Ni$_{4}$Zn(110) slab (space group I4/m), 3.9 Å thick layer
functional: PBEsol+SOC
surface energy γ: 2.77 J/m^2

RuTlF$_{6}$(11$\bar{2}$0) slab (space group R$\bar{3}$m), 7.7 Å thick layer
functional: r2SCAN
total magnetic moment per atom: 0.38 μB per atom

VW2Cr3 (space group P4/mmm), (110) surface, 8.4 Å film
functional: r2SCAN
DOS near E$_{F}$ (about ±0.2 eV): 0.823 states/eV per atom

YAgSnTe3 (space group P21/m), (100) surface, 8.5 Å film
functional: LDA
remark: doubtful: it includes the strain energy of another functional's geometry
surface energy γ: 0.46 J/m^2